Calculated properties

r²SCAN+rVV10 predicts that Cs2SrPbF6 in Fm-3m, cubic (remark: doubtful: it includes the strain energy of another functional's geometry) has an energy of mixing from CsSrF3 and CsPbF3 in the Pm-3m structure of 2.881 meV/atom.